{"compound": "aqueous-phase [Ce(C2H6O2)(H2O)6]3+", "system": "distorted square antiprismatic, doublet, ligand bound by 2 alcohol OH, protonated at coordinated alcohol O ×2; ligand, in any protonation state: ethylene glycol", "method": "ωB97M-V/SMD//B3LYP-D4 with no outer waters", "IAO charge on Ce [e]": 1.58, "intrinsic atomic orbital charge on the ethylene glycol ligand [e]": 0.35, "IAO charge per coordinated H2O (avg.) [e]": 0.18, "highest IAO charge on any H atom [e]": 0.433, "integrated spin density on Ce": 1.00}